Computed values

Q: What does PET-OMAD-S (machine-learned potential) give for the (010) surface of WMo [Cmmm] (13.5 Å film)?
A: The surface energy is 3.24 J/m^2.

Task: estimate the MACE-MPA-0+D3(BJ) (machine-learned potential) result for the (001) surface of rutile GeO2 [P42/mnm] (5.8 Å film).
Answer: surface energy 1.33 J/m^2

Q: What does PBEsol give for anti-Ruddlesden–Popper Ca4As2O (100) [I4/mmm] (9.0 Å thin film)?
A: The surface energy is 0.89 J/m^2.

Task: estimate the PET-OMat-S (machine-learned potential) result for the (10-10) surface of hcp Ru [P63/mmc] (11.6 Å film).
Answer: surface energy 2.83 J/m^2